DFT results

HN(CH₃)₂ adsorbed on the Al/Ni termination of NiAl(110)
functional: optB88-vdW//rev-vdW-DF2
remark: the same calculation in rev-vdW-DF2 missed its lab check on binding energies
free energy of adsorption with harmonic vibrational contributions at 200 °C and 10 Pa: 0.14 eV
free energy of adsorption with harmonic vibrational contributions at 300 °C and 10 Pa: 0.39 eV
free energy of adsorption with harmonic vibrational contributions at 400 °C and 10 Pa: 0.64 eV

the reaction CHC* + O* → C2* + OH* on Cu(111)
functional: optB88-vdW//rev-vdW-DF2
remark: the same calculation in rev-vdW-DF2 missed its lab check
E_a relative to separately adsorbed reactants: 0.89 eV